According to MACE-MPA-0 (machine-learned potential), Ni3Ag3Sn2 (Amm2) has a minimum optical phonon frequency ω_min at the Γ point (imaginary modes negative) of 44.39 1/cm.
At the DFT (LDA) level, orthorhombic ordered Cd0.25Hg0.75S0.25Te0.75 (Pmm2, #25) (+2.25% uniaxial strain along [100]) shows a minimum optical phonon frequency ω_min at the Γ point (imaginary modes negative) of 19.69 1/cm.
According to Stillinger-Weber (force field), a nanosheet of MoSSe (-2% biaxial strain in its plane) has a minimum optical phonon frequency ω_min at the Γ point (imaginary modes negative) of 202.3 1/cm.
According to GFN1-xTB (tight binding), tetragonal HfSi4C5 (I-4, #82) has a minimum optical phonon frequency ω_min at the Γ point (imaginary modes negative) of 141.2 1/cm.
At the vdW-DF level, B20 CoSi (P213) shows a minimum optical phonon frequency ω_min at the Γ point (imaginary modes negative) of 151.4 1/cm.
According to DFT-PBE, trigonal ordered In0.5Al0.5P0.5As0.5 (P3m1, #156) (+4.5% uniaxial strain along [11-20]) has a minimum optical phonon frequency ω_min at the Γ point (imaginary modes negative) of 66.75 1/cm.
At the SevenNet-l3i5 (machine-learned potential) level, monoclinic Sc2GeSiO7 (Cm, #8) shows a minimum optical phonon frequency ω_min at the Γ point (imaginary modes negative) of 89.42 1/cm.
According to DFT-PBEsol, LuIn2Ga (P4/mmm) has a minimum optical phonon frequency ω_min at the Γ point (imaginary modes negative) of 88.32 1/cm.
According to SevenNet-0 (machine-learned potential), cubic La2FeHfS6 (Fm-3m, #225) has a minimum optical phonon frequency ω_min at the Γ point (imaginary modes negative) of -152.9 1/cm.
At the MACE-MPA-0 (machine-learned potential) level, trigonal Be3ZnS2Se2 (P3m1, #156) shows a minimum optical phonon frequency ω_min at the Γ point (imaginary modes negative) of 66.22 1/cm.
At the PET-OMAD-S+D3(BJ) (machine-learned potential) level, As2S3 (C2/m) shows a minimum optical phonon frequency ω_min at the Γ point (imaginary modes negative) of 67.90 1/cm.
At the DFT-PBEsol level, wurtzite AlN shows a minimum optical phonon frequency ω_min at the Γ point (imaginary modes negative) of 235.6 1/cm, an ε_∞ (isotropic average) of 4.563, an orientationally averaged refractive index in the long-wavelength limit of 2.136 and a birefringence Δn (n_e − n_o) of 0.054. As measured, it has an electronic permittivity of 4.6 and a refractive index of 2.11 (at 1550 nm, 300 K).